Simulation summary

PBEsol run on Ni2TaMg [Fm-3m] finished: average DOS within approximately ±0.2 eV of the Fermi level = 0.865 states/eV per atom, average vF = 3.164 10⁵ m/s, Voigt–Reuss–Hill shear modulus = 67.11 GPa, E_VRH = 178.0 GPa, elastic modulus C11 = 231.5 GPa, elastic modulus C12 = 140.1 GPa